First-principles data

chalcopyrite CuGaS2 in I-42d, Ca substituting for Cu, 1 in 10 by PBEsol => substitution energy E_sub -0.87 eV
Mo₃TiS₅Se₃ in #8, N_Se center (site 2 of 3), 1 out of 6 by LDA (remark: doubtful: it includes the strain energy of another functional's geometry) => substitution energy E_sub 0.90 eV
(001)-oriented Ga₆Ir₄Y surface in #121, t_film = 9.2 Å by LDA => computed band gap 0.00 eV
Ti2Co in I4/mmm, (101) surface, 11.3 Å film by BLYP => DOS near EF (about ±0.2 eV) 1.054 states/eV per atom, spin polarization around the Fermi energy 0.20 %, maximum spin magnetic moment on a single atom 0.055 Bohr magnetons
Cu₃AsS₄ in #215, vanadium-for-arsenic substitution, 1 out of 4 by r²SCAN+rVV10+SOC => substitution energy E_sub -2.72 eV
(10-11)-oriented Eu surface in #194, t_film = 11.6 Å by r2SCAN => DOS near EF (about ±0.2 eV) 1.702 states/eV per atom, spin polarization around the Fermi energy 43.85 %, maximum spin magnetic moment on a single atom 6.841 Bohr magnetons
infinite-layer NiLaO₂, Ba_La center, 1 out of 8 by PBEsol+DMFT => largest paramagnetic-state d-shell local moment at long times 0.626 Bohr magnetons, largest instantaneous d-shell magnetic moment 1.066 Bohr magnetons
VSi₂ in #139, Ge_Si center, 1 out of 18 by PET-OMat-S (machine-learned potential) => substitution energy E_sub 0.61 eV
ScGeTe3, Se substituting for Te (next to 3 Ge and 3 Sc) in a sheet, 1 in 12 by N12 => DOS near EF (about ±0.4 eV) 0.463 states/eV per atom
HfAt4 in P-1, Bi substituting for Hf, 1 in 6 by PET-MAD-S 1.6+D3(BJ) (machine-learned potential) => substitution energy E_sub 2.35 eV
W₆TaTi in #123, vanadium-for-tantalum substitution, 1 out of 4 by PBEsol => DOS near EF (about ±0.4 eV) 0.584 states/eV per atom
InV₅BC in #44 by MACE-MPA-0 (machine-learned potential) => bulk modulus K 173 GPa
(101)-oriented ordered Mg₁.₅Zn₀.₅Au surface in #123, t_film = 9.4 Å by LDA (remark: doubtful: it includes the strain energy of another functional's geometry) => E_surf 1.54 J/m^2
(11-20)-oriented Hf₂S surface in #194, t_film = 8.4 Å by PBEsol => DOS near EF (about ±0.2 eV) 0.725 states/eV per atom
Ir₂Sr₂Ba₂O₉ in #164 by r2SCAN => crystal density 6.816 g/cm³, mean NN distance 2.136 Å, unit-cell parameter a 5.745 Å, cell length c 8.337 Å, average distance from Ba to its 6 nearest neighbors 2.716 Å, average distance from Sr to its 6 nearest neighbors 2.745 Å
(100)-oriented PdK₂S₂ surface in #55, t_film = 13.6 Å by r2SCAN => ionization potential (IP) 3.73 eV